First-principles data

amorphous InGaZnO4 (cooled at 270 K/ps), Zn atom (bonded to 5 O; to 4 O without the defect; 2.56 Å from the defect) at interstitial H (charge +1; as a hydroxyl; nearest metals Zn at 2.2 Å, Ga at 2.4 Å, Zn at 2.6 Å, Zn at 2.7 Å and In at 2.7 Å) by DFT (r2SCAN) (remark: such values missed their lab check; a learned potential made the glass) => quadrupole coupling C_Q of ⁶⁷Zn 11.8 MHz, field-gradient asymmetry η 0.44
hydrogenated amorphous silicon, with 10% H (modelled as H12Si108), one CO molecule by PBE0-D3(BJ) on r2SCAN+rVV10 geometries (remark: not checked against measurements; a learned potential made the glass; for the intact gas, which may also react with the glass) => solution energy at the lowest site (from the free gas, negative if bound, median over 5 cells) -0.09 eV